First-principles data

formula, case, theory, remark, C_Q(²H) [MHz], η (EFG)
amorphous InGaZnO4 (cooled at 3 K/ps), "H atom (neighbours Zn at 1.53 Å (which has 4 O); nearest O at 2.62 and 2.73 Å) at an O vacancy holding two H (charge 0; as two H on metals; the missing O was bonded to 2 In and 1 Ga; nearest metals Ga at 1.9 Å, In at 2.0 Å, In at 2.5 Å, Zn at 3.1 Å and Ga at 3.4 Å)", r2SCAN meta-GGA, "such values missed their lab check, which had only other elements; a learned potential made the glass", 0.077, 0.06